Simulation summary

HSE06 gives AgScS2 (R-3m, no. 166) a net moment of 0.00 μB per atom.
r2SCAN gives Zr6N5 (R-3m) an energy of formation of -1.78 eV per atom.
r2SCAN predicts that Hf2Mo3Si (R-3m, no. 166) has a shear modulus of 69 GPa and a Young's modulus of 184 GPa.
HSE06 gives vacancy-ordered double perovskite rubidium hexachlorotitanate(IV) a theoretical least direct gap of 3.48 eV and a theoretical band gap with spin-orbit coupling of 3.43 eV.
r2SCAN gives Ni3Sb (Pm-3m, no. 221) (remark: the magnetic order is undecided) a net moment of 0.10 μB per atom.
isotropic Eliashberg theory in r2SCAN gives TiMo2C2 (P-3m1, no. 164) a superconducting temperature by isotropic Eliashberg theory in r2SCAN of 1.0 K.
r2SCAN+rVV10 gives a (010) slab of LiMoOCl2F3 (P-1, no. 2) a surface energy of 0.26 J/m².
r2SCAN predicts that a (001) slab of Rb2GaAlSn4 (I-42d, no. 122) has a surface energy of 0.34 J/m².
Boltzmann equation in PET-MAD, on a structure that the potential relaxed and DFT didn't predicts that K10Zn4Ge4SeS16 (R3m) (temperature: 300) has a mean width of the phonons, as a share of their frequency, at 300 K by the Boltzmann equation in a learned potential of 14.24 %.
r2SCAN+D4 predicts that Ge2SeS (P2_1/m, no. 11) has a density of 4.70 g/cm³ and an energy above competing phases of 23 meV/atom.
r2SCAN gives inverse perovskite Sc3InN a resistivity at 300 K of 21.5 μΩ cm.
r2SCAN predicts that the (111) surface of Sc2Pt2SnTe (I-42d) (remark: may be polar) has a surface energy of 1.36 J/m².
r2SCAN gives KTe2 (C2/c) a transmittance of daylight through a film 10 nm thick of 54 %, a plasmonic quality −ε1/ε2 at 633 nm of 1.81, a reflectance at 633 nm of 60 % and a contrast of the reflectance between polarisations at 633 nm of 73 points.
r2SCAN+rVV10 gives MgHf3S6 (C2/m) a net moment of 0.00 μB per atom.
Boltzmann equation in r2SCAN, with Ir's mass set to 48 predicts that IrBO3 (R-3c, no. 167) (temperature: 300, mass of: Ir, mass: 48.0) has a share of the lattice thermal conductivity that is tunnelling between modes at 300 K by the Boltzmann equation in r2SCAN, with one element's mass changed of 1.11 %, a share of the heat-carrying phonons' scattering that is by four-phonon collisions at 300 K by the Boltzmann equation in r2SCAN, with one element's mass changed of 4.3 %, a free path beyond which half of the heat is carried at 300 K by the Boltzmann equation in r2SCAN, with one element's mass changed of 80.8 nm, a lattice thermal conductivity along a at 300 K by the Boltzmann equation in r2SCAN, with one element's mass changed of 65.83 W/(m K), a lattice thermal conductivity along b at 300 K by the Boltzmann equation in r2SCAN, with one element's mass changed of 65.83 W/(m K) and a lattice thermal conductivity along c at 300 K by the Boltzmann equation in r2SCAN, with one element's mass changed of 64.64 W/(m K).
Boltzmann equation in r2SCAN+U predicts that MgMnO3 (R-3) (remark: without scattering by spins) has a ratio of the best direction's lattice thermal conductivity to the worst's at 300 K by the Boltzmann equation in r2SCAN+U of 1.33, a lattice thermal conductivity in its worst direction at 300 K by the Boltzmann equation in r2SCAN+U of 18.34 W/(m K) and a mean lattice thermal conductivity in r2SCAN+U at 300 K of 22.4 W/(m K).
r2SCAN gives Hf2BeC2 (R3m, no. 160) a resistivity at 300 K of 12.0 μΩ cm.
r2SCAN predicts that In4Al3P7 (Imm2, no. 44) has a density of 3.85 g/cm³, an energy above competing phases of 10 meV/atom and a cohesive energy of 3.67 eV/atom.
r2SCANh predicts that CsLu(O2)2 (I4_1/a, no. 88) has an energy of formation of -1.91 eV per atom.
HSE06 gives PbBi2S4 (Pnma, no. 62) a net moment of 0.00 μB per atom.
r2SCAN+rVV10 predicts that a (103) slab of Th3Sn2S3 (I4/mmm, no. 139) has a work function of 4.25 eV.
r2SCAN gives MgZnCl4 (P2_1/c, no. 14) a theoretical band gap of 5.14 eV.
r2SCAN+rVV10 predicts that AgGaSiTe4 (I-4, no. 82) (temperature: 300) has a lattice thermal conductivity in its best direction at 300 K by the Boltzmann equation in r2SCAN of 2.93 W/(m K), a mean lattice thermal conductivity with one isotope of each element at 300 K by the Boltzmann equation in r2SCAN of 2.54 W/(m K), a share of the heat-carrying phonons' scattering that is by four-phonon collisions at 300 K by the Boltzmann equation in r2SCAN of 13.2 %, a free path beyond which half of the heat is carried at 300 K by the Boltzmann equation in r2SCAN of 68.2 nm, a lattice thermal conductivity along a at 300 K by the Boltzmann equation in r2SCAN of 2.30 W/(m K) and a lattice thermal conductivity along b at 300 K by the Boltzmann equation in r2SCAN of 2.30 W/(m K).
r2SCAN gives Mg11N (P-3m1, no. 164) a shear modulus of 26 GPa and a Young's modulus of 66 GPa.